Relaxed structures from a DFT study of interstitial C near the interface of SiO2 on 4H-SiC(1-100)

They can include metastable forms and reference structures, such as a clean host or a free molecule. Learned potentials proposed many of the starting structures, and made any amorphous part.

A periodic cell (C81H4O69Si112, charge -1, net moment 1 μB), relaxed in HSE06:
266
Lattice="12.3112 0 0 0 10.0772 0 -0.1149 0.7693 25.09" pbc="T T T"
Si 4.523 5.261 0.141
C 4.602 7.176 0.13
Si 7.619 5.147 0.156
C 7.763 7.052 0.175
C 1.5 7.168 0.219
H 3.038 10.014 0.172
Si 10.758 5.122 0.318
Si 1.488 5.278 0.284
C 10.748 7.015 0.345
C 6.056 4.553 0.991
Si 6.162 7.751 1.033
Si 12.302 2.627 1.137
Si 6.093 2.668 1.111
Si 3.028 2.77 1.115
C 0.008 4.512 1.121
C 9.155 4.515 1.073
Si 3.06 7.745 1.123
C 6.166 9.632 1.145
Si 9.187 2.67 1.197
C 3.036 4.664 1.164
Si 9.217 7.729 1.182
Si 12.288 7.74 1.164
C 3.046 9.613 1.194
C 9.196 9.623 1.165
C 12.241 9.617 1.182
Si 1.501 0.176 2.04
Si 4.597 0.185 2.018
C 1.531 2.07 2.021
C 4.553 2.085 1.991
C 7.631 2.052 2.024
C 10.748 2.052 2.035
Si 7.669 0.161 2.075
Si 10.724 0.162 2.083
Si 6.08 5.194 2.799
C 6.137 7.092 2.814
Si -0.008 5.178 2.888
Si 3.043 5.235 2.937
Si 9.178 5.182 2.862
C -0.011 7.078 2.908
C 3.055 7.122 2.909
C 9.21 7.08 2.921
C 7.591 4.55 3.654
C 10.763 4.553 3.701
Si 1.509 2.692 3.81
Si 4.574 2.695 3.788
Si 7.652 2.666 3.784
Si 10.738 2.668 3.8
C 1.51 4.582 3.827
C 4.582 4.586 3.786
Si 1.511 7.729 3.816
Si 4.609 7.734 3.772
Si 7.658 7.712 3.782
Si 10.758 7.715 3.806
C 1.5 9.62 3.817
C 4.598 9.625 3.797
C 7.663 9.59 3.822
C 10.744 9.593 3.829
Si 3.049 0.172 4.693
Si 6.134 0.165 4.7
Si 12.273 0.166 4.717
C 9.197 1.989 4.651
C 3.044 2.069 4.691
C 6.117 2.063 4.675
C 12.276 2.066 4.699
Si 9.204 10.174 4.742
Si 7.597 5.19 5.408
Si 10.772 5.208 5.471
C 7.628 7.074 5.52
C 10.798 7.095 5.539
Si 1.494 5.218 5.612
Si 4.593 5.218 5.574
C 1.515 7.112 5.605
C 4.599 7.115 5.566
C 9.158 4.41 6.014
Si 9.201 2.62 6.413
Si 6.138 2.695 6.449
C 6.139 4.581 6.448
Si 3.042 2.699 6.465
Si 12.26 2.7 6.48
C 3.051 4.592 6.487
C 12.242 4.586 6.495
Si 3.062 7.738 6.471
Si 6.154 7.731 6.453
Si 12.267 7.735 6.489
C 9.213 9.549 6.514
C 3.048 9.629 6.474
C 6.139 9.621 6.473
C 12.276 9.626 6.495
Si 9.214 7.378 6.582
C 9.279 5.451 6.961
C 4.593 2.077 7.319
Si 4.599 10.258 7.344
C 1.492 2.082 7.353
C 7.669 2.074 7.354
C 10.737 2.095 7.402
Si 7.697 10.234 7.364
Si 10.725 10.242 7.391
Si 1.501 10.263 7.367
Si 6.17 5.247 8.228
C 6.174 7.138 8.248
Si 3.06 5.234 8.274
Si 12.23 5.247 8.294
C 3.068 7.128 8.265
C 12.256 7.141 8.301
C 9.222 7.283 8.533
Si 9.253 5.405 8.684
Si 1.491 2.719 9.118
Si 4.601 2.725 9.068
Si 7.679 2.726 9.125
C 1.489 4.609 9.144
Si 4.636 7.743 9.132
Si 1.514 7.754 9.146
C 4.602 9.63 9.12
Si 10.753 2.731 9.206
C 4.627 4.614 9.154
C 7.643 4.61 9.195
Si 7.657 7.827 9.234
C 1.507 9.643 9.155
C 7.663 9.691 9.173
C 10.785 9.7 9.209
Si 10.765 7.831 9.279
C 10.786 4.615 9.369
C 3.059 2.065 9.904
C 6.109 2.103 9.963
C 9.199 2.106 10.045
Si 3.066 10.242 9.997
Si 6.121 10.304 9.998
C 0.005 2.128 10.122
Si -0.001 10.31 10.093
Si 9.22 10.304 10.057
Si 1.49 5.254 10.917
Si 7.623 5.261 10.922
C 1.525 7.144 10.931
C 4.673 7.131 10.927
Si 4.655 5.237 10.973
C 7.659 7.16 11.005
Si 10.761 5.282 11.132
C 10.744 7.178 11.082
Si 3.044 2.717 11.599
Si 6.071 2.7 11.713
C 3.042 4.605 11.739
Si 9.213 2.718 11.811
C 9.124 4.601 11.847
Si 3.117 7.712 11.762
C 3.08 9.586 11.788
C 6.135 9.705 11.769
Si 0.006 2.777 11.937
C 6.189 4.568 11.907
Si 0.003 7.789 11.851
Si 6.16 7.832 11.863
Si 9.176 7.845 11.907
C -0.002 9.655 11.896
C 9.224 9.721 11.852
C 0.002 4.671 11.996
C 4.519 2.108 12.583
C 7.604 2.145 12.647
Si 4.59 10.301 12.646
C 1.631 2.072 12.657
C 10.748 2.113 12.721
Si 1.583 10.25 12.686
Si 7.648 10.356 12.674
Si 10.77 10.318 12.788
O 8.679 4.949 13.203
O 3.294 6.94 13.218
Si 3.016 5.35 13.444
O 0.023 7.136 13.358
O 6.35 7.545 13.502
O 8.955 7.595 13.539
Si 7.136 4.448 13.554
H 10.684 2.497 13.747
Si 0.149 5.537 13.657
O 2.138 2.548 13.938
O 7.299 2.835 13.896
Si 3.779 2.795 14.112
H 4.617 9.856 14.054
O 1.621 5.264 14.247
O 1.736 9.754 14.224
O 7.602 9.759 14.196
O 4.034 4.416 14.311
Si 7.637 8.133 14.348
O 10.823 9.85 14.364
O 11.423 5.135 14.83
O 6.64 5.124 14.899
O 4.212 2.107 15.485
O 2.794 7.776 15.737
Si 1.762 9.032 15.659
O 7.643 7.851 15.942
Si 11.184 9.436 15.886
O 0.24 8.56 15.968
Si 11.336 4.711 16.381
Si 6.095 5.184 16.407
O 11.015 3.126 16.456
O 5.065 6.434 16.471
O 9.96 8.695 16.604
O 11.496 0.645 16.792
Si 3.98 7.556 16.829
O 2.283 10.122 16.754
Si 4.192 2.858 16.915
O 5.471 3.813 16.993
O 2.94 3.865 17.083
O 10.111 5.471 17.088
O 4.622 9.05 17.098
O 0.438 4.948 17.172
Si 8.511 8.373 17.24
O 7.398 5.303 17.305
Si 11.685 2.057 17.466
O 0.923 2.438 17.71
Si 3.587 10.172 17.721
Si 1.527 3.935 17.839
O 4.173 1.592 17.931
Si 8.793 5.555 18.019
O 7.779 9.657 17.961
O 3.236 7.136 18.209
O 8.686 7.165 18.343
O 11.022 2.158 18.926
O 8.895 4.376 19.146
O 3.186 9.622 19.192
O 1.821 4.325 19.373
Si 3.328 8.041 19.55
Si 8.011 10.217 19.497
O 9.581 9.805 19.626
O 7.88 1.799 19.77
O 4.811 7.792 20.125
Si 8.55 3.259 20.303
O 11.695 8.175 20.341
Si 11.267 2.174 20.526
O 2.079 7.634 20.458
O 7.001 9.329 20.46
Si 10.668 9.384 20.742
Si 1.207 4.341 20.865
O 11.526 0.656 21.035
O 0.182 3.1 21.001
O 0.404 5.748 21.035
O 9.89 2.8 21.09
Si 0.612 7.356 21.06
Si 6.101 8.077 21.051
O 6.925 6.685 21.206
O 7.76 4.189 21.404
O 2.433 4.123 21.929
O 9.675 8.969 21.935
Si 7.785 5.654 22.134
O 9.228 6.425 22.314
O 5.478 8.335 22.509
O 0.621 7.896 22.565
Si 9.37 7.879 23.055
O 2.934 8.965 23.096
Si 2.743 4.493 23.476
Si 1.411 8.784 23.64
Si 4.467 8.919 23.604
O 4.087 5.407 23.719
O 7.298 5.469 23.674
O 0.767 10.291 23.674
O 4.968 10.478 23.722
O 10.496 0.846 23.887
O 7.646 0.875 23.854
O 1.468 5.421 23.87
O 7.996 8.216 23.888
H 10.705 5.497 23.991
O 10.642 8.099 24.03
Si 6.171 1.095 24.548
Si 11.984 1.017 24.562
Si 9.07 1.179 24.597
O 2.855 3.254 24.554
O -0.081 2.631 24.748
O 5.946 2.701 24.723
O 9.082 2.799 24.786

A periodic cell (C81H4O69Si112, charge -2), relaxed in HSE06:
266
Lattice="12.3112 0 0 0 10.0772 0 -0.1149 0.7693 25.09" pbc="T T T"
Si 4.528 5.265 0.143
C 4.604 7.181 0.129
Si 7.625 5.15 0.166
C 7.765 7.057 0.175
C 1.505 7.176 0.215
H 3.041 10.021 0.174
Si 10.76 5.127 0.326
Si 1.49 5.284 0.286
C 10.751 7.022 0.344
C 6.057 4.557 0.99
Si 6.165 7.754 1.038
Si 12.301 2.638 1.141
Si 6.097 2.672 1.115
Si 3.03 2.775 1.119
C 0.014 4.52 1.117
C 9.158 4.521 1.077
Si 3.062 7.75 1.127
C 6.168 9.636 1.147
Si 9.191 2.678 1.203
C 3.04 4.669 1.161
Si 9.22 7.734 1.185
Si 12.292 7.747 1.164
C 3.049 9.618 1.195
C 9.199 9.629 1.165
C 12.243 9.625 1.181
Si 1.502 0.182 2.044
Si 4.599 0.188 2.023
C 1.532 2.076 2.021
C 4.555 2.089 1.991
C 7.632 2.055 2.025
C 10.752 2.065 2.037
Si 7.672 0.165 2.082
Si 10.726 0.176 2.087
Si 6.087 5.196 2.806
C 6.139 7.094 2.813
Si -0.014 5.185 2.897
Si 3.045 5.238 2.94
Si 9.191 5.185 2.882
C -0.002 7.085 2.897
C 3.059 7.126 2.907
C 9.213 7.087 2.918
C 7.591 4.556 3.654
C 10.772 4.577 3.716
Si 1.506 2.699 3.814
Si 4.578 2.698 3.794
Si 7.658 2.675 3.791
Si 10.735 2.697 3.811
C 1.513 4.587 3.823
C 4.584 4.588 3.787
Si 1.511 7.731 3.816
Si 4.613 7.734 3.774
Si 7.663 7.705 3.79
Si 10.767 7.725 3.797
C 1.501 9.624 3.817
C 4.6 9.627 3.798
C 7.664 9.586 3.823
C 10.746 9.602 3.821
C 9.197 1.98 4.639
Si 3.05 0.174 4.694
Si 6.139 0.165 4.703
Si 12.27 0.172 4.717
C 3.045 2.071 4.691
C 6.119 2.063 4.677
C 12.275 2.071 4.699
Si 9.207 10.174 4.743
Si 7.617 5.162 5.439
C 7.632 7.057 5.519
C 10.813 7.119 5.51
Si 1.49 5.214 5.613
Si 4.596 5.217 5.58
Si 10.729 5.218 5.565
C 1.518 7.112 5.603
C 4.601 7.113 5.566
C 9.146 4.362 5.979
Si 9.196 2.62 6.402
Si 6.165 7.722 6.449
Si 3.041 2.7 6.467
Si 6.143 2.694 6.455
Si 12.255 2.706 6.48
C 3.051 4.591 6.486
C 6.131 4.578 6.459
C 12.259 4.578 6.497
Si 3.062 7.734 6.468
Si 12.26 7.736 6.476
C 3.049 9.626 6.474
C 6.14 9.614 6.473
C 9.215 9.561 6.513
C 12.277 9.629 6.494
Si 9.233 7.316 6.579
C 9.388 5.443 6.948
C 4.592 2.072 7.319
Si 4.601 10.253 7.341
C 1.492 2.079 7.354
C 7.666 2.062 7.361
C 10.737 2.094 7.406
Si 7.702 10.23 7.361
Si 10.721 10.244 7.387
Si 1.499 10.263 7.365
Si 6.173 5.24 8.229
C 6.172 7.132 8.249
Si 3.052 5.229 8.273
Si 12.197 5.242 8.28
C 3.066 7.124 8.264
C 12.25 7.138 8.295
C 9.221 7.275 8.531
Si 9.245 5.392 8.638
Si 1.485 2.719 9.115
Si 4.599 2.721 9.066
Si 7.676 2.722 9.121
C 1.477 4.609 9.143
Si 1.506 7.747 9.138
Si 4.635 7.737 9.127
C 4.6 9.624 9.12
Si 10.747 2.731 9.204
C 4.621 4.61 9.157
C 7.639 4.601 9.201
Si 7.659 7.817 9.227
C 1.504 9.637 9.153
C 7.662 9.682 9.174
C 10.783 9.694 9.209
Si 10.76 7.823 9.271
C 10.771 4.606 9.384
C 3.055 2.061 9.903
C 6.105 2.096 9.964
C 9.194 2.098 10.047
Si 3.062 10.238 9.991
Si 6.121 10.297 9.994
C 0.002 2.123 10.123
Si -0.005 10.306 10.087
Si 9.218 10.297 10.052
Si 1.483 5.248 10.911
Si 7.625 5.253 10.917
C 1.521 7.14 10.929
C 4.669 7.126 10.927
Si 4.652 5.23 10.97
C 7.656 7.154 11.006
Si 10.753 5.275 11.129
C 10.742 7.172 11.084
Si 3.039 2.713 11.595
Si 6.068 2.696 11.709
C 3.037 4.6 11.741
Si 9.21 2.715 11.807
Si 3.113 7.706 11.757
Si -0.001 7.784 11.847
C 3.076 9.581 11.787
C 6.132 9.699 11.769
Si 0.002 2.774 11.932
C 6.185 4.564 11.91
C 9.12 4.597 11.856
Si 6.159 7.825 11.858
Si 9.174 7.837 11.901
C -0.005 9.65 11.895
C 9.221 9.714 11.852
C -0.002 4.667 12
C 4.515 2.103 12.583
C 7.6 2.139 12.648
Si 4.587 10.296 12.641
C 1.628 2.068 12.656
C 10.745 2.108 12.721
Si 1.579 10.246 12.679
Si 7.646 10.352 12.669
Si 10.767 10.314 12.781
O 8.675 4.94 13.215
O 3.288 6.936 13.219
Si 3.01 5.345 13.44
O 0.026 7.135 13.36
Si 7.131 4.44 13.549
O 6.347 7.542 13.503
O 8.955 7.59 13.539
H 10.68 2.491 13.747
Si 0.149 5.535 13.652
O 2.135 2.54 13.941
O 7.293 2.828 13.899
Si 3.775 2.792 14.106
H 4.612 9.854 14.051
O 1.732 9.755 14.223
O 7.601 9.756 14.196
O 4.027 4.413 14.316
O 1.618 5.261 14.252
Si 7.636 8.13 14.341
O 10.822 9.85 14.365
O 11.424 5.141 14.834
O 6.632 5.116 14.898
O 4.209 2.108 15.485
O 2.794 7.777 15.738
Si 1.761 9.033 15.654
O 7.644 7.85 15.94
Si 11.183 9.438 15.882
O 0.24 8.562 15.974
Si 11.337 4.714 16.38
Si 6.094 5.181 16.403
O 11.015 3.129 16.459
O 5.066 6.434 16.477
O 9.962 8.696 16.609
O 11.493 0.647 16.794
Si 3.98 7.556 16.826
O 2.282 10.121 16.753
Si 4.189 2.859 16.912
O 5.468 3.815 17.001
O 2.938 3.866 17.089
O 10.115 5.472 17.095
O 4.622 9.05 17.098
O 0.436 4.949 17.178
Si 8.509 8.373 17.235
O 7.4 5.299 17.3
Si 11.684 2.058 17.466
O 0.922 2.438 17.713
Si 3.586 10.173 17.718
Si 1.526 3.936 17.843
O 4.171 1.593 17.93
Si 8.791 5.556 18.018
O 7.78 9.658 17.961
O 3.235 7.139 18.207
O 8.682 7.166 18.341
O 11.023 2.162 18.927
O 8.892 4.376 19.145
O 3.187 9.624 19.19
O 1.821 4.326 19.377
Si 3.33 8.043 19.548
Si 8.013 10.216 19.497
O 9.584 9.809 19.625
O 7.88 1.8 19.77
O 4.815 7.793 20.117
Si 8.548 3.262 20.306
O 11.698 8.178 20.338
Si 11.268 2.177 20.528
O 2.081 7.635 20.454
O 7.002 9.329 20.458
Si 10.669 9.385 20.744
Si 1.208 4.346 20.872
O 11.527 0.659 21.031
O 0.181 3.106 21.002
O 0.405 5.753 21.035
O 9.89 2.803 21.089
Si 0.614 7.362 21.064
Si 6.1 8.077 21.053
O 6.921 6.684 21.205
O 7.759 4.193 21.404
O 2.435 4.128 21.931
O 9.674 8.97 21.931
Si 7.786 5.659 22.14
O 9.228 6.431 22.302
O 5.472 8.339 22.503
O 0.626 7.91 22.562
Si 9.369 7.881 23.057
O 2.937 8.977 23.091
Si 2.747 4.502 23.483
Si 1.415 8.795 23.644
Si 4.469 8.925 23.609
O 4.093 5.413 23.715
O 7.305 5.473 23.676
O 0.766 10.3 23.67
O 4.978 10.481 23.718
O 7.65 0.88 23.854
O 10.498 0.855 23.886
O 1.475 5.434 23.864
O 7.992 8.213 23.881
H 10.703 5.511 23.994
O 10.642 8.104 24.026
Si 11.986 1.026 24.567
Si 6.176 1.099 24.554
Si 9.073 1.187 24.604
O 2.857 3.26 24.553
O -0.078 2.64 24.746
O 5.947 2.704 24.722
O 9.083 2.807 24.787

A periodic cell (C81H4O69Si112, charge -2), relaxed in HSE06:
266
Lattice="12.3112 0 0 0 10.0772 0 -0.1149 0.7693 25.09" pbc="T T T"
Si 4.482 5.303 0.146
C 4.566 7.218 0.122
Si 7.601 5.183 0.194
C 7.739 7.091 0.189
C 1.458 7.2 0.232
H 3.003 10.054 0.179
Si 1.434 5.306 0.323
Si 10.71 5.162 0.387
C 10.717 7.053 0.378
C 6.016 4.595 0.99
Si 6.127 7.795 1.025
Si 6.066 2.714 1.126
Si 2.995 2.802 1.131
Si 3.026 7.781 1.129
C 6.14 9.678 1.147
Si 9.162 2.722 1.244
Si 12.261 2.661 1.185
C 12.266 4.549 1.191
C 9.119 4.566 1.151
C 2.997 4.697 1.167
Si 9.189 7.769 1.216
Si 12.254 7.772 1.202
C 3.015 9.648 1.198
C 9.17 9.668 1.187
C 12.21 9.651 1.209
Si 4.568 0.221 2.024
C 1.503 2.102 2.04
C 4.524 2.121 1.995
C 7.601 2.113 2.05
Si 1.475 0.208 2.06
Si 7.641 0.229 2.081
Si 10.696 0.199 2.123
C 10.714 2.091 2.089
Si 6.037 5.235 2.798
C 6.094 7.138 2.786
Si 3.002 5.268 2.94
C 12.265 7.108 2.942
C 3.022 7.154 2.903
Si 9.13 5.237 2.978
Si 12.242 5.207 2.978
C 9.175 7.133 2.964
C 7.522 4.596 3.691
Si 7.595 7.813 3.747
Si 1.485 2.721 3.833
Si 4.545 2.732 3.795
Si 7.619 2.724 3.828
C 1.488 4.609 3.842
C 4.538 4.623 3.777
C 10.694 4.586 3.836
Si 1.489 7.754 3.833
Si 4.575 7.765 3.769
C 1.482 9.645 3.828
C 4.574 9.655 3.797
C 7.642 9.682 3.811
Si 10.71 2.714 3.866
Si 10.735 7.736 3.873
C 10.719 9.628 3.864
Si 3.031 0.196 4.704
Si 6.106 0.208 4.703
Si 12.26 0.187 4.742
C 3.026 2.093 4.699
C 6.081 2.095 4.676
C 9.169 2.084 4.724
C 12.264 2.086 4.723
Si 9.18 0.162 4.768
Si 7.356 5.388 5.378
C 7.451 7.268 5.446
Si 1.518 5.232 5.629
Si 4.531 5.237 5.572
Si 10.747 5.223 5.633
C 1.521 7.125 5.606
C 4.546 7.136 5.555
C 10.841 7.123 5.605
C 8.867 5.44 6.153
Si 6.125 2.713 6.444
C 6.035 4.59 6.425
Si 9.135 7.32 6.431
Si 6.065 7.811 6.442
Si 9.272 2.612 6.546
Si 3.039 2.717 6.476
Si 12.277 2.714 6.505
C 0.041 4.596 6.508
C 3.047 4.599 6.492
Si -0.012 7.748 6.506
Si 3.044 7.752 6.474
C -0.012 9.623 6.508
C 3.042 9.643 6.482
C 9.202 9.565 6.502
C 6.098 9.676 6.48
C 9.62 4.347 6.786
C 4.586 2.093 7.323
C 7.655 2.059 7.343
Si 7.692 10.23 7.346
C 10.807 1.994 7.44
C 1.51 2.078 7.367
Si 10.739 10.191 7.392
Si 1.505 10.268 7.379
Si 4.582 10.286 7.353
Si 6.169 5.236 8.18
C 6.169 7.127 8.21
Si -0.019 5.211 8.292
Si 3.078 5.22 8.275
C -0.009 7.11 8.301
C 3.081 7.117 8.264
C 9.266 7.074 8.34
Si 9.316 5.175 8.357
Si 1.509 2.693 9.129
Si 4.617 2.712 9.067
Si 7.687 2.7 9.093
C 7.681 4.582 9.082
Si 4.65 7.727 9.12
Si 7.72 7.728 9.127
C 4.611 9.613 9.115
C 7.7 9.616 9.136
Si 10.789 2.694 9.197
C 1.529 4.581 9.166
C 4.646 4.599 9.15
Si 1.534 7.733 9.151
Si 10.759 7.73 9.203
C 1.523 9.621 9.16
C 10.782 9.61 9.195
C 10.823 4.58 9.336
C 3.08 2.042 9.91
C 6.13 2.06 9.944
C 9.214 2.067 10.016
Si 3.082 10.222 9.999
Si 6.154 10.255 9.969
Si 9.237 10.258 10.027
C 0.024 2.08 10.13
Si -0.002 10.258 10.081
Si 7.681 5.224 10.822
Si 1.515 5.226 10.922
C 1.55 7.117 10.938
C 4.693 7.108 10.915
C 7.703 7.123 10.934
Si 4.682 5.214 10.953
C 10.753 7.135 11.034
Si 10.777 5.243 11.075
Si 3.064 2.693 11.598
Si 6.097 2.667 11.684
C 3.073 4.58 11.744
C 6.162 9.671 11.746
Si 9.233 2.681 11.775
C 6.235 4.539 11.84
C 9.149 4.561 11.795
Si 3.143 7.686 11.761
Si 0.006 7.753 11.822
Si 6.203 7.797 11.81
C 3.101 9.559 11.79
C 9.243 9.685 11.831
Si 0.022 2.743 11.93
Si 9.2 7.806 11.863
C 0.009 9.617 11.89
C 0.013 4.639 11.982
C 4.547 2.083 12.578
C 7.627 2.116 12.623
Si 4.62 10.272 12.63
Si 7.672 10.327 12.647
C 1.65 2.044 12.654
C 10.76 2.079 12.708
Si 1.597 10.219 12.673
Si 10.783 10.286 12.771
O 8.708 4.928 13.148
O 3.325 6.916 13.222
O 0.006 7.105 13.336
Si 3.034 5.327 13.439
Si 7.167 4.432 13.493
O 6.397 7.506 13.453
O 8.987 7.564 13.505
Si 0.153 5.509 13.633
H 10.68 2.466 13.731
O 2.16 2.514 13.938
O 7.326 2.823 13.865
H 4.658 9.828 14.04
Si 3.799 2.769 14.102
O 1.628 5.25 14.229
O 1.745 9.728 14.218
O 7.625 9.73 14.172
O 4.042 4.391 14.322
Si 7.67 8.104 14.309
O 10.834 9.832 14.36
O 6.646 5.104 14.839
O 11.44 5.12 14.828
O 4.223 2.083 15.482
O 2.803 7.755 15.739
Si 1.775 9.014 15.651
O 7.667 7.837 15.912
Si 11.196 9.426 15.88
O 0.252 8.548 15.973
Si 11.361 4.7 16.376
Si 6.116 5.163 16.352
O 11.036 3.116 16.455
O 5.086 6.414 16.45
O 9.971 8.694 16.612
O 2.304 10.107 16.742
O 11.514 0.636 16.79
Si 3.998 7.532 16.818
Si 4.215 2.84 16.905
O 5.493 3.8 16.964
O 2.963 3.841 17.11
O 10.146 5.46 17.106
O 4.641 9.026 17.088
O 0.465 4.933 17.166
O 7.436 5.277 17.23
Si 8.512 8.366 17.22
Si 11.697 2.047 17.467
O 0.934 2.426 17.731
Si 3.61 10.154 17.705
O 4.206 1.571 17.922
Si 1.544 3.922 17.851
Si 8.799 5.544 17.995
O 7.781 9.647 17.955
O 3.258 7.115 18.204
O 8.673 7.151 18.321
O 11.018 2.154 18.92
O 8.867 4.375 19.136
O 3.203 9.607 19.177
O 1.82 4.331 19.385
Si 3.334 8.027 19.541
Si 8.001 10.217 19.493
O 9.57 9.813 19.636
O 7.864 1.803 19.768
O 4.812 7.774 20.127
Si 8.531 3.269 20.305
O 11.691 8.195 20.333
O 2.074 7.638 20.443
Si 11.255 2.183 20.521
O 6.988 9.332 20.455
Si 10.66 9.396 20.751
Si 1.186 4.363 20.871
O 11.518 0.67 21.037
O 0.16 3.122 20.994
O 0.385 5.771 21.027
O 9.875 2.807 21.08
Si 0.606 7.378 21.058
Si 6.087 8.086 21.066
O 6.914 6.701 21.245
O 7.76 4.21 21.414
O 9.679 8.981 21.949
O 2.391 4.156 21.953
Si 7.788 5.671 22.164
O 9.228 6.448 22.325
O 5.439 8.378 22.503
O 0.612 7.929 22.557
Si 9.366 7.899 23.079
O 2.896 9.021 23.105
Si 2.687 4.529 23.506
Si 4.433 8.965 23.607
O 4.027 5.454 23.722
O 7.316 5.485 23.705
Si 1.374 8.82 23.657
O 0.722 10.324 23.691
O 4.952 10.52 23.718
O 7.628 0.925 23.869
O 10.466 0.889 23.904
O 1.396 5.433 23.907
O 7.986 8.24 23.898
H 10.651 5.528 24.06
O 10.633 8.124 24.059
Si 6.148 1.141 24.558
Si 11.949 1.054 24.595
Si 9.048 1.229 24.628
O 2.821 3.283 24.567
O 5.926 2.746 24.732
O 12.189 2.669 24.787
O 9.065 2.849 24.827
